DFT results

[r²SCAN] AgRhS2 (silver rhodium sulfide) (C2/m): density = 6.13 g/cm³, energy above competing phases = 18 meV/atom, cohesive energy = 4.00 eV/atom